{"compound": "FeCo3Al2", "space_group": "P4/mmm", "method": "DFT-r2SCAN", "modulus of rigidity [GPa]": 124, "tensile modulus [GPa]": 306}
{"compound": "LaIr2As2", "space_group": "P4/nmm", "method": "r²SCAN+rVV10", "modulus of rigidity [GPa]": 69, "tensile modulus [GPa]": 182}
{"compound": "Ca2ScNbO6", "space_group": "P21/c", "method": "DFT-r2SCAN", "modulus of rigidity [GPa]": 96, "tensile modulus [GPa]": 241}
{"compound": "MgAuCd2", "space_group": "I4/mmm", "method": "DFT-r2SCAN", "modulus of rigidity [GPa]": 15, "tensile modulus [GPa]": 42}
{"compound": "MgZnSe2", "space_group": "I-42d", "method": "DFT-r2SCAN", "modulus of rigidity [GPa]": 22, "tensile modulus [GPa]": 59}
{"compound": "CsGaTe2", "space_group": "I-42d", "method": "r²SCAN+rVV10", "modulus of rigidity [GPa]": 10.7, "tensile modulus [GPa]": 27.6}
{"compound": "MgCd2Se3", "space_group": "Imm2", "method": "r²SCAN+rVV10", "modulus of rigidity [GPa]": 15, "tensile modulus [GPa]": 42}
{"compound": "Au", "space_group": "Fm-3m", "experiment": "shear modulus 27.5 GPa, Young's modulus 77 GPa (298 K, commercially pure)", "method": "DFT-r2SCAN", "modulus of rigidity [GPa]": 19, "tensile modulus [GPa]": 53}